DFT results

Within ωB97X-D3(BJ), the protonolysis reaction ReCl₅ + HN(CH₃)₂ → Re(N(CH₃)₂)Cl₄ + HCl in the gas phase is found to have a reacting Re-Cl bond length in reactant 1 of 2.29 Å, a MBO of the reacting Re–Cl bond in reactant 1 of 1.04, a q(Re) (Hirshfeld, reactant 1) of 0.46 e, a length of the reacting H–N bond in the second reactant of 1.01 Å and a MBO of the reacting H–N bond in reactant 2 of 0.98.